DFT results

When w-Al0.83Sc0.17N:Gd with Gd at 2.08% of cation sites (stress-free, one quasi-random Al39Sc8GdN48 cell) is calculated with DFT-HSE06, the open-circuit LA velocity along c, vL^D is 9.53 km/s.

When an F atom (bonded to C; F-C 1.37 Å; one of 4 alike) of intact adsorbed hexafluorobutadiene on pristine CoSi2(111) terminated by a complete Si–Co–Si triple layer (coverage 0.91 per nm²) is calculated with RPBE ΔSCF on r2SCAN+rVV10 geometries (remark: not checked against measurements; at best metastable, as a reacted form is lower), the F 1s XPS chemical shift from F in the 1.31 Å F–C bond of gas-phase C4F6 (work function of the adsorbate-free surface added) is -3.63 eV.

When a Zn atom (bonded to 5 O; to 4 O without the defect; 3.52 Å from the defect) at interstitial H (charge +1; as a hydroxyl; nearest metals Zn at 2.5 Å, Ga at 2.5 Å, Zn at 2.5 Å, Ga at 2.7 Å and Zn at 3.0 Å) in a-InGaZnO4 (low density, 5.53 g/cc) is calculated with DFT-r2SCAN (remark: not checked against measurements; a learned potential made the glass; without the cell's charged background, about 0.2 eV higher per unit of positive charge; with the core hole its sign may differ), the Zn 1s binding energy shift in the initial-state approximation, relative to the Zn mean in the pristine film is 0.01 eV and the Zn 1s BE shift (initial state only, same atom, defective minus pristine) is 0.18 eV.

We ran optB88-vdW//rev-vdW-DF2 on BH2OC(CH3)(CHC(CH3)(O))(ads) on Mo(110) (remark: the same calculation in rev-vdW-DF2 missed its lab check on binding energies) and found that its Gibbs free energy change on adsorption (harmonic) at 200 °C and 10 Pa is -1.79 eV, its Gibbs free energy change on adsorption (harmonic) at 300 °C and 10 Pa is -1.46 eV and its Gibbs free energy change on adsorption (harmonic) at 400 °C and 10 Pa is -1.14 eV.

When an In atom (neighbours O at 2.05, 2.09, 2.17, 2.17 and 2.28 Å; nearest metal In at 2.92 Å; 2.22 Å from the defect) at an O vacancy (charge +1; the missing O was bonded to 3 In; nearest metals In at 2.0 Å, In at 2.2 Å, In at 2.8 Å, Ga at 3.3 Å and Ga at 3.9 Å) in amorphous In-Ga-Zn oxide (In:Ga:Zn = 1:2:1) is calculated with HSE06 on r2SCAN geometries (remark: not checked against measurements; a learned potential made the glass; this method's Ga and In couplings were 30 to 70% too small in two measured radicals; the isotropic part lacks core polarization; this form is never the stable one in HSE06), the ¹¹⁵In hyperfine tensor average (Axx + Ayy + Azz)/3 is 1117 MHz, the ¹¹⁵In A-tensor principal value (smallest by absolute value) is 1062 MHz, the ¹¹⁵In hyperfine coupling tensor principal component (intermediate in magnitude) is 1065 MHz and the ¹¹⁵In hyperfine coupling tensor principal component (largest in magnitude) is 1222 MHz.

When the vapor-phase conversion of ScCl3 to Sc((CH3)3CNH)Cl2 by protonolysis with (CH3)3CNH2 (byproduct HCl) is calculated with r2SCAN-D4//ωB97X-D3(BJ) (remark: the same calculation in ωB97M-V missed its lab check on transition metals' reaction enthalpies), the ΔHr(T = 298 K) is 87.0 kJ mol⁻¹.

We ran HSE06 on r2SCAN+rVV10 geometries on tetragonal (P42/nmc) Hf0.5Zr0.5O2 with Al on 6.25% of the cation sites, Ce on 3.12% of the cation sites and compensating vacancies on 1.56% of the O sites (stress-free, one quasi-random Zr15Hf14Al2CeO63 cell) (remark: not checked against measurements; the tetragonal cell is distorted, and is tetragonal only on average) and found that its calculated band gap (counting any defect levels) is 3.98 eV.

When layer-ordered wurtzite GaN with Sc on 16.7% of cation sites, filling one basal plane after the next adjacent one (stress-free, Ga40Sc8N48 cell) is calculated with DFT-r2SCAN (remark: not checked against measurements), the thickness-mode electromechanical coupling coefficient kt² is 1.9 %.

When the O penetration TS at Al3Sc(111) (Al/Sc-terminated) (1.1 O atoms/nm², between its most stable site on the surface and that up to 2.15 Å deep) is calculated with rev-vdW-DF2, the maximum host-atom displacement is 0.48 Å and the lattice distortion energy of the host is 0.48 eV.

We ran r2SCAN + T-matrix and Boltzmann transport on Zn at the C position in 4H-silicon carbide (space group P63mc, no. 186) (4H polytype, hexagonal (h) C site, charge -1, 1 unpaired electron, no free-carrier scattering, 1e20 defects/cm³, averaged over directions) (remark: this method missed its lab check on dopants that give free carriers; the defect's scattering is probably a little low; leaves out scattering by the defect's spin or reorientation; rough, as its electronic state depends on the k-points) and found that its relative lowering of the 300 K lattice thermal conductivity is 72 % and its additional thermal resistivity at 300 K is 6.1 m K/kW.

When TiO2 anatase ((101) film at -0.5% biaxial strain, space group C2/m, the ideal anatase cell's axes) is calculated with DFT-PBEsol (remark: not checked against measurements), the unit cell parameter a is 3.782 Å, the unit-cell edge length b is 3.751 Å, the cell parameter along the c axis is 9.523 Å, the V/Z is 33.77 Å3 and the maximum lattice angle deviation from 90° is 0.5 °.

We ran r2SCAN on r2SCAN+rVV10 geometries on the reaction Si-N + H2S → Si-SH + H-N of one molecule with one Si-N bond in hydrogenated amorphous silicon carbon nitride (SiCN:H) with 39 at.% H (model composition Si36N22C28H54) (at one 1.71 Å bond picked for a low transition state, with the attacked Si bonded to 4 N, and the leaving N to 1 H and 2 Si at angles of 112° and 127° to the bond) (remark: not checked against measurements; the glass is a bond-switching model) and found that its pre-reaction complex (PRC) formation energy from the free gas molecule and the empty glass host is -0.10 eV.

We ran HISS on an undercoordinated C site (three Si neighbors, one dangling bond) to which H has been added near the boundary between SiO2 and 4H-SiC(11-20) (0.9 Å into the 4H-SiC from interface 2) (remark: one site in one model; shallow levels aren't counted; a lower structure may be missing) and found that its equilibrium defect charge for any Fermi-level position in the band gap of 4H-SiC is 0.00 e.

We ran LC-ωPBE-D3(BJ)/SMD//B3LYP-D4 on Ge–Ge scission by HCl in aqueous media (germanium modeled as the GeH2(GeH3)–GeH3 cluster) (3 further explicit waters, etchant at 1 mol/L, its parts already together, direct path with no adduct) (remark: this method missed its lab check; ωB97M-V's barriers for Ge and SiGe are far above those from measured etch rates) and found that its Gibbs free energy barrier at 25 °C (largest rise from the reactants or any preceding minimum) is 150.2 kJ mol⁻¹ and its decadic logarithm of the Eyring–Polanyi rate per bond in s⁻¹ at 25 °C with the pre-formed etchant complex at 1 mol dm⁻³ is -13.5.

When a random distribution of ruthenium vacancies in ruthenium monosilicide (space group Pm-3m, no. 221) (2.8 per 100 lattice sites, or 6% of the Ru sites, atoms at rest, averaged over directions) is calculated with LDA + Kubo-Greenwood on PBEsol geometries (remark: not checked against measurements; the extrapolation to zero broadening is over 20% unsure), the ρ0 is 14.3 uOhm cm and the specific residual resistivity of the defects ρ0/c is 5.1 μΩ cm per % of sites.

When gaseous Ta(NMe2)5 (name: pentakis(dimethylamido)tantalum (PDMAT)) is calculated with ωB97M-V//ωB97X-D3(BJ) (remark: the ion is at best metastable), the proportion of Ta 5d character in the extra electron's orbital in the optimised anion structure is 78 %, the proportion of N 2p character in the extra electron's orbital in the optimised anion structure is 12 % and the excess-electron orbital RMS radius (optimised anion) is 1.8 Å.

We ran DFT-HSE06 on tetragonal (P42/nmc) ZrO2 with Zn on 3.12% of the cation sites and Mo on 3.12% of the cation sites (stress-free, one quasi-random Zr30ZnMoO64 cell) (remark: the same calculation in r2SCAN+rVV10 missed its lab check) and found that its average low-frequency dielectric constant at constant strain is 50.3, its lowest eigenvalue of the clamped static dielectric tensor is 19.6, its intermediate principal static dielectric constant at constant strain is 59.5 and its maximum principal static dielectric constant, strain-clamped is 71.9.

When an O atom (bonded to 1 Ga and 3 Zn; 3.39 Å from the defect) at interstitial H (charge -1; as H on metal; nearest metals Zn at 1.6 Å, Ga at 2.6 Å, Zn at 2.6 Å, Zn at 3.0 Å and Ga at 3.1 Å) in amorphous oxide of Ga and Zn in the atomic ratio 1:1 is calculated with HSE06 on r2SCAN geometries (remark: such values missed their lab check; a learned potential made the glass; usually not the lowest form at this charge; the sign means little, as η is near 1), the ¹⁷O quadrupolar coupling constant C_Q is 2.44 MHz.

When the reaction cyclo[CH2CH2CH2CH2CH]* → cyclo[CH2CH2CH2CHCH]* + H* on N-terminated ε-TaN(10-11) is calculated with optB88-vdW//rev-vdW-DF2 (remark: the same calculation in rev-vdW-DF2 missed its lab check), the energy barrier for the surface reaction from the adsorbed initial state is 0.30 eV.

When a Zn atom (neighbours O at 1.91, 1.93 and 1.93 Å; nearest metal Zn at 2.95 Å; 1.92 Å from the defect) at an O vacancy (charge +1; the missing O was bonded to 4 Zn; nearest metals Zn at 1.7 Å, Zn at 1.9 Å, Zn at 2.1 Å, Zn at 2.5 Å and Zn at 3.4 Å) in amorphous oxide of Ga and Zn in the atomic ratio 1:5 is calculated with DFT-r2SCAN (remark: a learned potential made the glass; this form is never the stable one in HSE06), the l = 0 component of the spin population in the atom's PAW augmentation sphere is 0.007 electrons, the α minus β p-electron population in the atom's PAW sphere is 0.017 electrons and the d component of the site-projected spin magnetisation (PAW sphere) is 0.009 electrons.

We ran DFT-PBEsol on w-GaN:In with In at 16.7% of cation sites ((0001) film at -2% biaxial strain, one quasi-random Ga40In8N48 cell) (remark: not checked against measurements) and found that its static k value perpendicular to the c-axis at fixed strain is 10.23 and its low-frequency dielectric constant for E ∥ c, clamped cell is 11.64.

When the disordered fcc Cu0.25Au0.75 alloy is calculated with DFT-r2SCAN, the a0 is 4.016 Å, the Au-Au bond length (average) is 2.883 Å, the average Au-Cu nearest-neighbor distance is 2.785 Å and the Cu-Cu bond length (average) is 2.820 Å.

We ran HSE06 on r2SCAN geometries on an O atom (bonded to 3 Ga; 4.00 Å from the defect) at interstitial H (charge -1; as H on metal; nearest metals Zn at 1.7 Å, Ga at 1.7 Å, Zn at 3.1 Å, Ga at 3.2 Å and Zn at 3.2 Å) in amorphous oxide of Ga and Zn in the atomic ratio 5:1 (remark: such values missed their lab check; a learned potential made the glass; usually not the lowest form at this charge; includes a lasting rearrangement of the glass) and found that its ¹⁷O quadrupolar coupling constant C_Q is 6.01 MHz.

We ran ωB97X-D3(BJ) on gaseous Ta(tBu)Cl4⁻ (doublet, anion of: (tert-butyl)tetrachlorotantalum) and found that its net atomic charge of tantalum in the Hirshfeld scheme is 0.46 e, its tBu group charge (Hirshfeld) is -0.31 e, its lowest Hirshfeld (stockholder) charge at any one chlorine centre is -0.31 e, its maximum Hirshfeld atomic charge q_max(Cl) is -0.25 e, its Hirshfeld spin density on Ta is 0.78 and its Hirshfeld spin population on the tert-butyl ligand is 0.04.

We ran ωB97M-V//ωB97X-D3(BJ) on gaseous CH3CHSH and found that its 2S + 1 of the lowest-energy spin state is 2.

We ran HSE06 ΔSCF on r2SCAN geometries on a Ga–Zn defect pair (Ga_Si–Zn_Si) in silicon (charge -1, atom: Si with 1 Zn at 2.32 Å and 3 Si at 2.33 to 2.36 Å, 2.3 Å from the defect) (remark: such values missed their lab check; one k-point can split like atoms by about 0.3 eV; the frozen core may make Si's shifts 10 to 20% too large) and found that its binding-energy shift of the Si 2p photoemission peak from its position in the defect-free material is -0.91 eV.

When the reaction MoCl5 → MoCl4* + Cl* at a full inhibitor layer of 1-hexene (bound by BuCHCH2 → C6H11* + ½ H2; 3.4 per nm²), less one molecule per cell, on bare W(110) slab (1.48 nm² cell) is calculated with optB88-vdW//r2SCAN+rVV10 (remark: not checked against measurements; an unconfirmed saddle; the inhibitors move aside, over an unknown barrier), the ETS − E(separated reactants) is -2.44 eV, the barrier height measured from the adsorbed state is -0.01 eV and the change in transition-state energy on inhibition, inhibited minus uninhibited, most favourable site on each surface is 3.55 eV.

We ran ωB97M-V//ωB97X-D3(BJ) on the gas-phase dissociative electron attachment e⁻ + Se(vinyl)2 → Se(vinyl) + C2H3⁻ (remark: not checked against measurements) and found that its thermochemical threshold Eth(0 K) is 2.29 eV.

When CH2OH adsorbed on Ru(0001) is calculated with rev-vdW-DF2, the net charge of the adsorbed species by Bader analysis is -0.26 e, the Δφ on adsorption at 1.02 nm² per adsorbate is -0.52 eV and the wavenumber of the stiffest harmonic adsorbate mode is 3515 cm⁻¹.

We ran scalar-relativistic Hartree-Fock on a two-atom system of uncharged Be and Br in free space (lowest electronic state found, relative to the separate atoms) (remark: not checked against measurements) and found that its interatomic potential at 0.35 Å is 859.8 eV, its interatomic potential at 0.4 Å is 627.2 eV, its interatomic potential at 0.45 Å is 458.5 eV, its interatomic potential at 0.5 Å is 338.9 eV, its interatomic potential at 0.6 Å is 195.1 eV and its interatomic potential at 0.7 Å is 120.7 eV.

When MoO2Cl2 adsorbed on a full inhibitor layer of ethanethiol (bound by EtSH → C2H5S* + ½ H2; 5.0 per nm²) on clean TiN (100) facet (1.78 nm² cell) is calculated with optB88-vdW//r2SCAN+rVV10 (remark: not checked against measurements), the molecular adsorption energy, E(surface + molecule) − E(surface) − E(molecule) is -0.36 eV.

We ran r2SCAN+rVV10 on an isolated slab with 8 metal-atom layers built from bulk ferroelectric Pca21 Hf0.5Zr0.5O2 in the (111) orientation (polar axis c, Hf and Zr in alternate planes, with 4 H2O taken up on each face and 1 × (H⁺ taken off on the positive face and H⁺ added on the negative face) per 45 Å² cell) (remark: not checked against measurements) and found that its mean cation–O bond length for 3-coordinate O on the positively polarized surface is 2.13 Å, its mean Bader charge qB of μ_3-O at the surface on the positive side of the polarization is -1.31 e, its mean cation–O bond length for 4-coordinate O on the positively polarized surface is 2.19 Å, its mean Bader charge qB of μ_4-O at the surface on the positive side of the polarization is -1.34 e, its avg. OH–cation bond length (OH bound to 1 cation, positive polar face) is 2.10 Å and its average Bader charge of OH coordinated to 1 cation on the positively polarized surface is -0.70 e.